ordered Hg0.8Zn0.2S (11-20) in R3m (thickness t = 6.2 Å) was studied in r²SCAN+D3(BJ), where its E_vac − E_CBM equals 4.61 eV.
Within HSE06@PBE, wurtzite GaAs (10-10) in P6_3mc (thickness t = 3.5 Å) is found to have an E_vac − E_CBM of 3.24 eV. Measurements on GaAs (cubic, F-43m) find an electron affinity of 4.07 eV.
cuprite Cu2O (111) (thickness t = 5.0 Å) was studied in DFT-PBE, where its E_vac − E_CBM equals 4.44 eV. In the lab, Cu2O (cuprite, Pn-3m) shows an electron affinity of 3.3 eV (approximate).
rutile TiO2 (100) in P4_2/mnm (thickness t = 7.0 Å) was studied in DFT-PBE, where its E_vac − E_CBM equals 5.69 eV. When TiO2 (rutile, P42/mnm) is measured, the electron affinity is 3.9 eV (approximate).